Computed values

Task: estimate the LDA result for tetragonal Ba1 Ga2 Mg1 Zn1 [#119] (uniaxially strained by +2% along [110]).
Answer: density of states within about 0.2 eV of the Fermi level 0.466 states/eV per atom

Task: estimate the TM result for hexagonal Cr3 Ge2 Sn1 [#191].
Answer: density of states within about 0.2 eV of the Fermi level 0.849 states/eV per atom

Task: estimate the GGA-PBEsol result for tetragonal Al1 Ni1 P1 [#139].
Answer: volume 13.0 Å³ per atom

In the lab, unstrained HfO2 (monoclinic, P21/c) shows a highest zone-centre phonon of 774 cm⁻¹ (highest Raman-active mode, Raman spectroscopy).
Task: estimate the r²SCAN result for monoclinic HfO2 [#14] (uniaxially strained by -1.2% along [100]) (remark: without LO-TO splitting).
Answer: highest zone-center phonon frequency 786 cm⁻¹

Q: What does M08-HX give for otavite (CdCO3) (under an applied pressure of 6 GPa)?
A: The theoretical band gap is 8.40 eV.

Task: estimate the r²SCAN result for Mg2AgInS4 [I-42m] (remark: without LO-TO splitting).
Answer: highest zone-center phonon frequency 344 cm⁻¹

Q: What does HSE06 give for trigonal C1 Hf2 N3 Ti2 [#164] (with the lattice vectors of Hf2Zr2CN3)?
A: The theoretical band gap is 0.00 eV.

Task: estimate the GGA-PBEsol result for orthorhombic Mo1 Ru4 Ti3 [#47].
Answer: volume 14.2 Å³ per atom

Task: estimate the r2SCAN+D3(BJ) result for tetragonal Cd5 S3 Se2 [#119] (remark: doubtful).
Answer: mean electronic relative permittivity 5.913 and long-wavelength refractive index (mean over directions) 2.432

Q: What does mBEEF give for LiHf2N3 [P-3m1]?
A: The mean electron effective mass is 0.65 electron masses.

Task: estimate the r²SCAN result for Ta2SbAsO10 [P-4].
Answer: theoretical band gap 3.17 eV

Q: What does HISS give for hexagonal Au1 P1 Sr1 [#187]?
A: The theoretical band gap is 0.00 eV.